Computed values

| Compound | Space group | Method | Result |
|---|---|---|---|
| YInTe2 | R-3m | r²SCAN+rVV10 | theoretical density 5.70 g/cm³; energy relative to the most stable decomposition products 17 meV/atom; crystal binding energy relative to isolated atoms 4.13 eV atom⁻¹; DOS(EF) 0.01 per eV per atom |
| Si10C10F | P-3m1 | HSE06 | calculated E_gap 2.23 eV |